DFT results

| Formula | Case | Method | Remark | Lower limit of log10 of the uptake rate on Cu(111) over that on SiO2 (150 °C) | Lower limit of log10 of the uptake rate on Cu(111) over that on SiO2 (250 °C) | Lower limit of log10 of the uptake rate on Cu(111) over that on SiO2 (350 °C) | Upper limit of log10 of the uptake rate on Cu(111) over that on SiO2 (150 °C) | Upper limit of log10 of the uptake rate on Cu(111) over that on SiO2 (250 °C) | Upper limit of log10 of the uptake rate on Cu(111) over that on SiO2 (350 °C) |
|---|---|---|---|---|---|---|---|---|---|
| clean Cu(111) vs. amorphous SiO2 with 4.1 OH/nm² | initial uptake of methoxo(methyl)bis(methylcyclopentadienyl)hafnium after the inhibitor acetylacetone (enol) (100 Pa; a layer with a one-molecule gap in each cell wherever it stays), 10 Pa precursor partial pressure | transition-state theory on rev-vdW-DF2//r²SCAN+rVV10 (no better than guessing on published processes) | this method missed its lab check on sticking probabilities; first steps on ideal surfaces, not a film's selectivity; one patch of a glass that a learned potential made; the limits are for a further step that takes 1 s or no time; the reference surface relaxed to a lower form; the slab has a lower form; this approach missed its lab check on selectivity; uptake on Cu(111) is rough | -11.7 | -10.0 | -8.3 | -3.4 | -3.3 | -2.7 |